Calculated properties

1. SrIrPdGa2 (space group P4/nmm, tetragonal): r²SCAN lightness (L*) 81, CIELAB a* 1, color parameter b* 5, chroma C* 5